formula, symmetry, case, experiment, functional, remark, formation energy from the elements [eV/atom]
monoclinic InSb3Te6, Pm, "two-dimensional structure, 1-layer slab", -, PET-OMAD-S+D3(BJ) (machine-learned potential), -, -0.01
hexagonal InAlTe2, P-6m2, -, -, PBE+D3(BJ), -, -0.26
monoclinic SnPtSe4, C2/m, -, -, PBE+D3(BJ), -, -0.37
rhombohedral CeLaTeI2, R3m, "two-dimensional structure, 1-layer slab", -, PBE+D3(BJ), -, -1.53
orthorhombic PtPdGeSi, Pmn2_1, -, -, PW91, doubtful: it includes the strain energy of another functional's geometry, -0.52
ZrTiN2, P4/mmm, -, -, DFT-PBE, doubtful: it includes the strain energy of another functional's geometry, -1.67
trigonal InGaSeTe, P3m1, -, -, PET-MAD-S 1.6+D3(BJ) (machine-learned potential), -, -0.55
cubic Co3Tc, Pm-3m, -, -, WC, -, 0.11
trigonal Sc2Ge2S5, P-3m1, "two-dimensional structure, 1-layer slab", -, rev-vdW-DF2, -, -1.24
monoclinic Hf2CN, C2/m, -, -, SevenNet-l3i5 (machine-learned potential), -, -1.45
Cs2LiGaCl6, R-3m, -, -, r2SCAN+D3(BJ), doubtful: it includes the strain energy of another functional's geometry, -1.97
rhombohedral GeSb2Te4, R-3m, -, "formation enthalpy -79.14 kJ/mol (layered tetradymite-like, 298 K, silver-saturated, extrapolated from 455-505 K, EMF of galvanic cells)", DFT-PBEsol, -, -0.01